Computed values

a-Si₃N₄ slab terminated by NH₂ (4.3 nm⁻²) and NH (4.3 nm⁻²), reaction [C5H7O2]* + MoCp2H2 → H* + [C5H7O2]MoH(C5H5)2 (MoCp2H2 = bis(cyclopentadienyl)dihydridomolybdenum) at a full inhibitor layer of acetylacetone (enol) (bound by Hacac + NH2* → C5H7O2* + NH3; 3.4 per nm²), less one molecule per cell,, surface cell area 1.16 nm² by rev-vdW-DF2//r2SCAN+rVV10 (remark: not checked against measurements; a higher saddle may lie on the way; a spectator ligand has slipped on or left its metal; an unconfirmed saddle; its edge-sharing tetrahedra may be unusually reactive; one patch of a glass that a learned potential made; the slab has a lower form) => E_TS − E(separated reactants) 3.95 eV, reaction barrier from the adsorbed state 4.62 eV
a-SiO₂ slab with 4.1 surface OH per nm², reaction O-H* + Ru(chd)(CO)3 → O-Ru(CO)3(chd·H)* (Ru(chd)(CO)3 = tricarbonyl(1,3-cyclohexadiene)ruthenium) at a full inhibitor layer of butylphosphonic acid (bound by BuPO3H2 + OH* → PC4H10O3* + H2O; 3.4 per nm²), surface cell area 1.45 nm² by ωB97M-V//r2SCAN+rVV10 (remark: not checked against measurements; from a constrained structure, not a true saddle; one patch of a glass that a learned potential made; the slab has a lower form) => E_TS − E(separated reactants) 4.51 eV, reaction barrier from the adsorbed state 5.34 eV, increase in TS energy caused by the inhibitor, relative to the uninhibited surface, each at its best site 4.61 eV
clean TiN(100) surface, reaction [C2H6N]* + Ru(chd)(CO)3 → [C2H6N]Ru(chd)(CO)2* + CO (Ru(chd)(CO)3 = tricarbonyl(1,3-cyclohexadiene)ruthenium) at a full inhibitor layer of bis(dimethylamino)dimethylsilane (bound by SiMe2(NMe2)2 → SiC4H12N* + C2H6N*; 1.1 per nm²), less one molecule per cell,, surface cell area 1.78 nm² by optB88-vdW//r2SCAN+rVV10 (remark: not checked against measurements; from a constrained structure, not a true saddle) => E_TS − E(separated reactants) 1.01 eV, reaction barrier from the adsorbed state 2.14 eV
a-HfO₂ slab with 6.7 surface OH per nm², reaction HfCl4 → HfCl3* + Cl* at a full inhibitor layer of ethanethiol (bound by EtSH + OH* → C2H5S* + H2O; 3.3 per nm²), surface cell area 1.19 nm² by rev-vdW-DF2//r2SCAN+rVV10 (remark: not checked against measurements; one patch of a glass that a learned potential made; the top may be a constrained point on the way into the layer) => E_TS − E(separated reactants) -0.06 eV, increase in TS energy caused by the inhibitor, relative to the uninhibited surface, each at its best site 1.70 eV
clean W(110) surface, reaction Ta(NMe2)5 → Ta(NMe2)4* + NMe2* (Ta(NMe2)5 = pentakis(dimethylamido)tantalum) at a full inhibitor layer of butanethiol (bound by BuSH → C4H9* + S* + ½ H2; 2.7 per nm²), less one molecule per cell,, surface cell area 1.48 nm² by r2SCAN+rVV10 (remark: not checked against measurements; from a constrained structure, not a true saddle; the inhibitors move aside, over an unknown barrier) => E_TS − E(separated reactants) -0.01 eV, reaction barrier from the adsorbed state 1.23 eV, increase in TS energy caused by the inhibitor, relative to the uninhibited surface, each at its best site 2.54 eV
clean Ru(0001) surface, reaction HfCp(NMe2)3 → C11H22HfN3* + H* (by C-H scission; HfCp(NMe2)3 = (cyclopentadienyl)tris(dimethylamido)hafnium) at a full inhibitor layer of butanethiol (bound by BuSH → C4H9S* + ½ H2; 5.7 per nm²), less one molecule per cell,, surface cell area 1.57 nm² by rev-vdW-DF2//r2SCAN+rVV10 (remark: not checked against measurements; a higher saddle may lie on the way; an unconfirmed saddle) => E_TS − E(separated reactants) 2.05 eV, reaction barrier from the adsorbed state 2.65 eV, increase in TS energy caused by the inhibitor, relative to the uninhibited surface, each at its best site 4.38 eV
Al₂O₃ glass, reaction Al-O + H2O → Al-OH + H-O of one molecule with one Al-O bond, min. found across such bonds by rev-vdW-DF2 on r2SCAN+rVV10 geometries (remark: barely checked against measurements; a learned potential made the glass; probably about 0.2 eV too low, to judge by coupled cluster on molecules; the search is unsure in glasses with a metal; includes a lasting rearrangement of the glass) => reaction barrier measured from the free molecule and the empty glass -0.78 eV
clean Mo(110) surface, reaction Ru(tmm)(CO)3 → Ru(tmm)(CO)2* + CO* (Ru(tmm)(CO)3 = tricarbonyl(trimethylenemethane)ruthenium) at a full inhibitor layer of butylphosphonic acid (bound by BuPO3H2 → PC4H10O3* + ½ H2; 5.9 per nm²), surface cell area 1.54 nm² by r2SCAN+rVV10 (remark: not checked against measurements; a surface atom is drawn up, over an unknown barrier; from a constrained structure, not a true saddle; its electronic state is in doubt; the inhibitors move aside, over an unknown barrier) => E_TS − E(separated reactants) 9.64 eV, reaction barrier from the adsorbed state 10.01 eV, increase in TS energy caused by the inhibitor, relative to the uninhibited surface, each at its best site 14.99 eV
clean Cu(111) surface, reaction [C6H12S]H* + RuO4 → [C6H12S]ORuO2(OH)* at a full inhibitor layer of hexanethiol (bound by HexSH → C6H13S* + ½ H2; 6.1 per nm²), surface cell area 1.48 nm² by optB88-vdW//r2SCAN+rVV10 (remark: not checked against measurements; the top may be a constrained point on the way into the layer) => E_TS − E(separated reactants) 0.99 eV